DFT results

Compound & Case & Functional & Remark & Wave number (harmonic) [cm-1] \\
\hline
Si(001)-(2×1) slab with the remaining surface sites passivated by hydrogen & band of the umbrella of SiH3 bonded to Ge (one mode per cell) at the reacting site after the step SiH3Cl(g) → SiH3* + Cl* (at the two atoms of one dimer (bare Ge and bare Ge)), 2.4 nm² cell & PBEsol & the product may have lower forms & 794 \\
SiO$_2$ (amorphous, surface OH: 4.1 nm⁻²) & band of the Si-O stretch of OH bonded to Si (mixed with the motion of the slab's own bonds; bend of OH bonded to Si; one mode per cell) at the reacting site after the step O-H* + O-SiCl3* → (O)2SiCl2* + HCl (earlier: SiCl4 binds at O-H and loses Cl as HCl), 1.5 nm² cell & rev-vdW-DF2 & such values missed their lab check in r2SCAN+rVV10; one small patch, and a learned potential made the glass; the product may have lower forms & 999 \\